Simulation summary

At the PBEsol on rescaled r²SCAN geometries level, the Cu_Mo + N_i defect complex in molybdenum in Im-3m (supercell, N_sites = 108) (remark: not checked against measurements; the interaction reaches far, so further shells and periodic images may matter) shows a maximum binding energy among the configurations examined (attraction positive) of 0.786 eV.